Calculated properties

We ran DFT (PBEsol) on Pd1 Ta1 in P4/nmm and found that its phonon contribution to the basal-plane electrical resistivity at 300 K is 13.12 μΩ cm, its phonon resistivity ρph parallel to c at T = 300 K is 24.64 μΩ cm, its electron-phonon coupling strength λ is 0.382 and its mean free path of electrons at 300 K is 8.508 nm. We ran HISS+SOC on Mg1 Ti1 Zn1 in P4/nmm (lattice fixed to that of MgHfZn) and found that its calculated band gap is 0.00 eV. We ran HISS on ordered Zr0.5Hf0.5Se2 in C2/m and found that its calculated smallest valence-to-conduction band gap at the same k-point is 1.363 eV. When ordered In0.5Ga0.5VO4 in C2/m is calculated with r²SCAN+D3(BJ)-ATM, the conduction-band effective mass is 3.19 m0. When Ca1 F6 Sn1 in P312 (at 8 gigapascals) is calculated with r2SCAN meta-GGA, the relative volume variation is -15.10 %. We ran DFT (PBEsol) on C1 N2 Ti1 V2 in Cm and found that its lowest optical phonon frequency at Γ (imaginary shown as negative) is 242.5 cm^-1, its electron-phonon coupling strength λ is 0.608 and its mean free path of electrons at 300 K is 2.269 nm. We ran r2SCAN meta-GGA on trigonal BaSi2 in P-3m1 and found that its density of states N(E) averaged over approximately EF ± 0.2 eV is 0.279 states/eV per atom, its Fermi velocity averaged over the Fermi surface is 5.681 10⁵ m/s, its direction-averaged ωp is 3.328 eV, its basal-plane Drude plasma energy ħω_p is 3.554 eV, its unscreened plasma frequency along c is 2.820 eV and its direction-averaged ρλ is 29.71 10⁻¹⁶ Ω m². We ran DFT (PBEsol) on ordered HgS0.8Se0.2 in I4/mmm and found that its lowest optical phonon frequency at Γ (imaginary shown as negative) is 28.79 cm^-1.